Calculated properties

With r2SCAN+rVV10, we obtain for monoclinic Cd(H2PO4)2·2H2O [P2_1/c] a H–O nearest-neighbor distance of 0.99 Å, a P–O nearest-neighbor distance of 1.51 Å and a Cd–O nearest-neighbor distance of 2.27 Å.